Computed values

| Crystal | Case | Functional | Remark | Result |
|---|---|---|---|---|
| NbO2⁻ formation by electron attachment to gas-phase NbO2Br with loss of a neutral bromine atom | - | PBE0-D3(BJ)//ωB97X-D3(BJ) | not checked against measurements | thermochemical reaction threshold ΔE(0 K) 2.39 eV |
| B-Ta2O5 | substitutional Be on the Ta site | DD-RSH-CAM | this charge state isn't settled | shortest Be–O separation, defect charge -3 1.52 Å; off-center displacement of Be (charge state -3) 0.94 Å |